crystal	case	theory	remark	result
elementary step cyclo[C(CH2)CHCHCHCH]* + O* -> cyclo[C(CH)CHCHCHCH]* + OH* on the Rh(111) surface	-	rev-vdW-DF2	-	C-H distance in the transition state (breaking bond) 1.52 Å; H-O distance in the transition state (forming bond) 1.15 Å; magnitude of the transition state's imaginary frequency (rigid slab) 1112 cm-1; net Bader charge on the adsorbate in the transition state -0.79 e; zero-point correction to the forward barrier -0.18 eV
slab model of the monoclinic HfO2 (-111) surface (P21/c, free-standing, 5 cation layers)	H2O coverage of 2 per 44 Å² on each side	r2SCAN+rVV10	not checked against measurements; sensitive to the arrangement of H	magnitude of the difference between its faces' vacuum levels 0.00 eV; change in ionisation energy from the bare film (from the bulk band edge, mean of both faces) -0.74 eV
the aqueous cleavage of the Si-N bond of Si(SiH3)(NH2)2-NHSiH3 (a cluster model of silicon-rich nitride) by acid hydrolysis with H3O⁺	3 further explicit waters, etchant at 1 mol/L, associative path	LC-ωPBE-D3(BJ)/SMD//B3LYP-D4	this method missed its lab check; in ωB97M-V/SMD it lies below a neighboring minimum, so is no barrier from that side	Gibbs energy of the second transition state relative to the separated reactants (H transfer, 25 °C) -12.6 kJ/mol; Gibbs energy of the third transition state relative to the separated reactants (H transfer, 25 °C) -1.3 kJ/mol
amorphous InGaZnO4	O atom (bonded to 1 In, 1 Ga and 2 Zn; 2.74 Å from the defect) at an O vacancy holding one H (charge +1; as H on metal; the missing O was bonded to 2 Ga and 2 Zn; nearest metals Zn at 1.7 Å, Ga at 1.7 Å, Ga at 2.3 Å, Zn at 2.6 Å and Zn at 3.6 Å)	r2SCAN	such values missed their lab check; a learned potential made the glass; the sign means little, as η is near 1	quadrupole coupling C_Q of ¹⁷O 2.36 MHz; field-gradient asymmetry η 0.97